Computed values

* Ru at the Σ5 (310)[001] symmetric tilt grain boundary in fcc Cu, substituting for Cu 2.1 Å from the boundary plane, one solute atom per 0.81 nm²: r2SCAN (remark: this method missed its lab check) solute binding energy relative to a substitutional site in bulk Cu, negative if bound -0.06 eV